crystal; symmetry; system; method; result
CoLaH6; #166; -; HSE06 hybrid DFT; calculated min. direct gap 3.436 eV
RhAgKRbH6; #156; -; rev-vdW-DF2; calculated Eg 2.32 eV
Y2Cu2Ga; Cmmm; -; HSE06 hybrid DFT; lowest zone-center optical phonon frequency (negative if imaginary) 82.14 cm-1
monoclinic Cu2GeS3; -; (001)-plane biaxial strain: +1.5%; HISS; V/N 18.8 A^3/atom